DFT results

When BN (space group P-6m2, No. 187) is calculated with PET-MAD-S 1.6 (machine-learned potential) (remark: doubtful: it includes the strain energy of another functional's geometry), the energy difference ΔE with respect to the P63/mmc phase is -6.71 meV per atom.